1. Ru (P6_3/mmc), hop of a host Ru atom into an adjacent Ru vacancy, 2.7 Å jump with fractional vector 1, 1, 0: PBEsol (remark: not checked against measurements) migration energy E_m 2.44 eV
2. In-Ga-Zn oxide (amorphous, 5:1:6 metal atomic ratio), O atom (bonded to 2 In, 1 Ga and 1 Zn at 1.89 to 2.44 Å), defect-free, quenched sample 1: r2SCAN (remark: such values missed their lab check; a learned potential made the glass) ¹⁷O NMR quadrupolar coupling parameter C_Q -2.92 MHz, η_Q 0.63
3. tetragonal (P42/nmc) HfO2 with Gd on 12.5% of the cation sites and compensating vacancies on 3.12% of the O sites, clamped to the polar phase's (001) plane at +2% biaxial strain, in its own lowest orientation, one quasi-random Hf28Gd4O62 cell: HSE06 on r2SCAN+rVV10 geometries (remark: not checked against measurements; the tetragonal cell is distorted, and is tetragonal only on average; 4f levels left out) calculated energy band gap (counting any defect levels) 5.8 eV
4. single W adatom on a pseudomorphic Nb overlayer two atomic layers thick on W(110): r2SCAN+rVV10 (remark: the added element's arrangement is assumed) nearest-neighbour distance to Nb at the saddle point for the most facile hop 2.41 Å, height above the topmost atom of the clean surface at the saddle point of the lowest-barrier hop 1.79 Å, Bader charge at the saddle point for the most favorable hop -0.53 e, adatom local spin magnetic moment, magnitude, by Hirshfeld analysis at the saddle of the minimum-barrier hop 0.00 μB
5. a-Si3N4 surface bearing 4.3 NH2 groups and 4.3 NH groups per nm², reaction N-H* + Mo(NMe2)4 → N-Mo(NMe2)3* + HNMe2 (Mo(NMe2)4 = tetrakis(dimethylamido)molybdenum) at a full inhibitor layer of acetylacetone (enol) (bound by Hacac + NH2* → C5H7O2* + NH3; 3.4 per nm²), 1.16 nm² cell: rev-vdW-DF2//r2SCAN+rVV10 (remark: not checked against measurements; from a constrained structure, not a true saddle; its edge-sharing tetrahedra may be unusually reactive; its electronic state is in doubt; one patch of a glass that a learned potential made; the slab has a lower form) transition-state energy relative to the separated reactants 6.55 eV, energy barrier with respect to the adsorbed state 7.43 eV, change in transition-state energy on inhibition, inhibited minus uninhibited, most favourable site on each surface 6.52 eV
6. gas-phase reaction Ag(NEt2) → Ag + NEt2: CCSD(T)//PBE0-D3(BJ) (remark: not checked against measurements) bond dissociation energy at 298 K (as an enthalpy) 139.5 kJ/mol
7. Si30C10O55H30 supercell representing OSG (SiCOH) with 1 terminal methyl per 3 Si, one H2O molecule, at one cell's lowest site, centred 2.68 Å from the nearest atom of the undisturbed glass, closest contact H to O 2.14 Å: PBE0-D3(BJ) on r2SCAN+rVV10 geometries (remark: not checked against measurements; the glass is a bond-switching model) insertion energy (from the gas phase, negative when bound) -0.45 eV
8. the reaction SiCl2* → SiCl* + Cl* on Ni(111): RPBE//rev-vdW-DF2 (remark: not checked against measurements) reaction energy at infinite separation of the adsorbed species -0.43 eV
9. the reaction CH3NCH2* → CH3NCH* + H* on Ni-terminated δ-Ni2Si(100) (axes b < a < c): r2SCAN+rVV10//rev-vdW-DF2 (remark: not checked against measurements) reaction energy at infinite separation of the adsorbed species -0.08 eV
10. the gas-phase dissociative electron attachment e⁻ + MoCl2Br2 → MoClBr2 + Cl⁻: B2GP-PLYP-D3(BJ)//ωB97X-D3(BJ) (remark: not checked against measurements) thermodynamic threshold (T = 0 K) 0.05 eV
11. theta-TaN (P-6m2), Pd on Ta's site: PBEsol (remark: not checked against measurements) Ω_rel 0.9 Å³, rate of change of formation energy with (001) in-plane biaxial tensile strain -112 meV/%, ∂E_form/∂ε for [100] uniaxial loading with free lateral relaxation, tensile strain positive -40 meV/%
12. amorphous InGaZnO4 (cooled at 270 K/ps), O atom (bonded to 1 Ga and 2 Zn; 3.49 Å from the defect) at an O vacancy (charge 0; the missing O was bonded to 1 In, 1 Ga and 2 Zn; nearest metals In at 1.6 Å, Zn at 1.8 Å, Ga at 2.3 Å, Zn at 2.8 Å and Ga at 3.4 Å): r2SCAN (remark: such values missed their lab check; a learned potential made the glass) ¹⁷O NMR quadrupolar coupling parameter C_Q 4.16 MHz, η_Q 0.68
13. gas-phase reaction HfF(NMe2)3 → Hf(NMe2)3 + F: ωB97M(2)//PBE0-D3(BJ) (remark: not checked against measurements) bond dissociation energy at 298 K (as an enthalpy) 678.9 kJ/mol
14. SiO2/4H-SiC structure with polar interfaces, Si atom (bonded to 1 O at 1.69 Å, 1 H at 1.72 Å and 3 C at 1.90 to 1.91 Å; bonded to the added H; 0.8 Å into the 4H-SiC from the interface at the Si face (0001) of 4H-SiC) at interstitial H (charge -1; 2.5 Å into the 4H-SiC from the interface at the Si face (0001) of 4H-SiC) in a stack: r2SCAN ΔSCF on HSE06 geometries (remark: atoms' shifts narrowly missed their lab check; one small model of the interface; the frozen core made Si's shifts 12% too large in test molecules) Si 2p core-level shift relative to the same atom in the defect-free structure -0.83 eV
15. one Pt atom replacing one Al atom 5.8 Å under the Al-terminated (100) face of RuAl: rev-vdW-DF2 height of Pt relative to the top atomic plane of the clean surface -5.77 Å, Pt offset from the lattice site 0.03 Å, distance between Pt and the closest Ru atom 2.61 Å, distance between Pt and the closest Al atom 2.97 Å, Pt Bader charge -0.58 e, maximum host-atom displacement Δr_max 0.07 Å
16. one H2 molecule on free-standing monolayer h-BN with a divacancy: r2SCAN+rVV10 (remark: r2SCAN+rVV10 missed its lab check on the few such cases measured; the molecule can also react with the sheet) energy of the physisorbed state relative to the separated adsorbate and surface -0.058 eV
17. gaseous Rh(EtCp)(chd), chd: 1,3-cyclohexadiene: PBE0-D3(BJ) static dipole moment 0.27 D, HOMO energy level -5.47 eV, calculated ΔE_HOMO-LUMO 5.24 eV, zero-point energy 698.4 kJ/mol, standard molar entropy at 298 K 474 J/(mol K)
18. molybdenum interstitial in amorphous SiOCN with 11% hydrogen, Fermi level at mid-gap: r2SCAN+rVV10 on r2SCAN geometries (remark: not checked against measurements; the glass is a bond-switching model; no lower charge was tried) lowest-energy charge state 0.00 e
19. amorphous InZnO_x (In/Zn = 1/5), metal with a share of the trapped electrons at an O vacancy holding one H (charge -1; with two electrons trapped on metals): r2SCAN ΔSCF (remark: not checked against measurements; a learned potential made the glass; most sites may ionize in a larger cell; most sites are probably less stable than at charge +1) 1-sigma scatter of the Zn 2p core-electron binding energy shift (ΔCEBE) across 6 sites where the atom concerned is zinc 0.34 eV
20. B2 AlRh (Pm-3m), r2SCAN structure: r2SCAN with spin–orbit coupling + Boltzmann transport with a constant mean free path (remark: not checked against measurements) orbital MR (B ⊥ I, Bλ = 100 T nm, three-axis average) 0.69 %, orbital MR (B ⊥ I, Bλ = 1000 T nm, three-axis average) 27 %, orbital Δρ_∥/ρ_0 averaged over three axes at Bℓ = 100 T·nm 0.10 %, orbital Δρ_∥/ρ_0 averaged over three axes at Bℓ = 1000 T·nm 2.0 %
21. reaction MoCp(CO)2(NO)(g) + 1/6 (CH3)3CNH2(g) → Mo(s) + 1/6 CH3C(CH2)CH3(g) + 11/8 CH2CHCCH(g) + 3/2 CO2(g) + 7/12 N2(g): r2SCAN+rVV10//rev-vdW-DF2 (remark: this method missed its lab check, putting depositions too far uphill) electronic energy of reaction 1.83 eV, reaction free energy at 200 °C with each gas at 1 bar -0.19 eV, reaction free energy at 300 °C with each gas at 1 bar -0.58 eV, reaction free energy at 400 °C with each gas at 1 bar -0.96 eV
22. tetragonal polymorph of Hf0.5Zr0.5O2 (P42/nmc) with silicon replacing 6.25% of the host cations, stress-free, one quasi-random Hf15Zr15Si2O64 cell: r2SCAN+rVV10 (remark: the tetragonal cell is distorted, and is tetragonal only on average) average volume per cation 33.15 Å³
23. O-deficient site (V_O) with 2 H added, close to the a-Al2O3/a-InGaZnO4 interface, 2.0 Å into the amorphous Al2O3 from interface 2: HISS (remark: one site in one model; the passivant doesn't stay bonded at the defect; includes a wider rearrangement of the stack; an unsure charge correction; its depth differs with its charge; the same calculation in HSE06 missed its lab check) E_t − E_v (+4/+2), a-InGaZnO4 3.27 eV
24. initially uncovered monoclinic-phase ZrO2 (-111) facet following adsorption of 3.0 HCl per square nanometre, reaction HCl(g) → HCl(surface, split or whole), 1.33 nm² cell: r2SCAN+rVV10 (remark: not checked against measurements) average reaction energy from zero to this coverage -1.96 eV, average ΔE of reaction over the coverage range from 1.5 per nm² to the present coverage -1.77 eV